Computed values

clean TiN(100), tricarbonyl(cycloheptatriene)molybdenum adsorbed on a full inhibitor layer of acetylacetone (enol) (bound by Hacac → C5H7O2* + ½ H2; 3.4 per nm²), less one molecule per cell,, 1.78 nm² cell / r²SCAN+rVV10 / shortest distance from the molecule's O to the surface's Ti: 2.20 angstrom / height of the precursor's Mo relative to the undisturbed layer's topmost non-H atom: 0.3 angstrom / q_Bader of the adsorbed molecule: -0.60 e